Calculated properties

Formula, Space group, System, Theory, Remark, Formation energy (E_F = E_g/2) [eV]
4H-silicon carbide, -, "potassium-for-carbon substitution, Wyckoff 2b, x = 1/3, y = 2/3, z = 0.44, at the chemical potential limit most favourable to the defect", r2SCAN with HSE06 band edges, further charges may be stable, 11.52
PrOBr, P4/nmm, "O vacancy, in the growth that favours it most", r2SCAN+rVV10 with HSE06 band edges, further charges may be stable, -0.90
magnesium niobate (MgNb2O6), Pbcn, "aluminum-for-magnesium substitution, in the growth limit that most favours this defect", r2SCAN with HSE06 band edges, further charges may be stable, -1.24
zinc-blende ZnSe, F-43m, "W on Zn's site, in the growth that favours it most", r2SCAN with HSE06 band edges, -, 3.44
strontium yttrium oxide (SrY2O4), Cmcm, "oxygen vacancy, Wyckoff position 4c at (0, 0.45, 0.25), growth conditions giving the defect its lowest formation energy", r2SCAN with HSE06 band edges, further charges may be stable, -1.48
orthorhombic palladium disulfide, Pbca, "phosphorus-for-sulfur substitution, in the growth limit that most favours this defect", r2SCAN+rVV10 with HSE06 band edges, -, 0.96
Ca2ZnN2, I4/mmm, "oxygen-for-nitrogen substitution, in the growth limit that most favours this defect", r2SCAN with HSE06 band edges, -, 0.84
2H-molybdenum diselenide, -, "molybdenum vacancy, in the growth limit that most favours this defect", r2SCAN+rVV10 with HSE06 band edges, "The perfect crystal gains by a distortion that a defect or a carrier set off in another calculation, so it is probably unstable at 0 K, and these numbers are for the undistorted form", 3.32
olivine-type Ca2SiSe4, -, "hydrogen interstitial, in the growth limit that most favours this defect", r2SCAN+rVV10 with HSE06 band edges, -, 1.85
CdZnTe2, P3m1, "aluminum-for-zinc substitution, in the growth limit that most favours this defect", r2SCAN+rVV10 with HSE06 band edges, -, 0.13
Li2ZnSnSe4, Pc, "Cu on Zn's site, in the growth that favours it most", r2SCAN with HSE06 band edges, -, 0.28
aluminum selenide (Al2Se3), Cc, "fluorine-for-selenium substitution, 4a (0.2, 0.09, 0.63), allowed μ_i giving the lowest defect ΔH_f", r2SCAN with HSE06 band edges, -, 1.14